First-principles data

Crystal, Case, Theory, Remark, "Sample-to-sample standard deviation of E_form at the most favourable site, charge state +1 [eV]", "std. dev. over samples of E_form at the lowest-energy site (charge -1, hydride sites only at charge -1) [eV]"
"H_i defect in amorphous In-W oxide, cation ratio In:W = 14:1", "Fermi energy at EC, chemical potential set by ½H2", DD-PBE0, "a learned potential made the glass; not checked against measurements; single trapped electrons weren't searched, and may be lower in hybrids", 0.17, 0.17